* Mo [Im-3m], solute Ga on the (110) surface, unreconstructed, with the step along [1-11], on the vicinal (5 4 -1) surface with terraces 11.5 Å wide, one Ga per 8.1 Å of step, with Ga as an adatom on the terrace: PBEsol vertical distance above the unrelaxed terrace plane 1.87 angstrom, closest Ga-Mo contact 2.54 angstrom
* aluminum [#225], atomic H adsorbate on the (111)-oriented surface, unreconstructed, with the B step (close-packed, with a triangular microfacet), on the vicinal (332) surface with terraces 13.1 Å wide, one H per 8.5 Å of step, with H in the terrace's middle, in an fcc hollow, bonded to 3 Al of the terrace: PBEsol vertical distance above the unrelaxed terrace plane 0.95 angstrom, closest H-Al contact 1.92 angstrom